First-principles data

r2SCAN+rVV10//rev-vdW-DF2 gives the reaction 31/5 Ti5Si3(s) + Si3H8(g) → 27/5 Ti5Si4(s) + 4 TiH2(s) (remark: not checked against measurements) a reaction energy (electronic) of -7.62 eV, a reaction free energy at 200 °C with each gas at 1 bar of -5.86 eV, a reaction free energy at 300 °C with each gas at 1 bar of -5.52 eV and a reaction free energy at 400 °C with each gas at 1 bar of -5.17 eV.
optB88-vdW//rev-vdW-DF2 gives the reaction MoCp2Cl2(g) + 6 HCHO(g) → Mo(s) + 5 C2H2(g) + 6 CO(g) + 5 H2(g) + 2 HCl(g) (remark: this method missed its lab check, putting depositions too far uphill) a reaction energy (electronic) of 13.74 eV, a reaction free energy at 200 °C with each gas at 1 bar of 4.52 eV, a reaction free energy at 300 °C with each gas at 1 bar of 2.92 eV and a reaction free energy at 400 °C with each gas at 1 bar of 1.30 eV.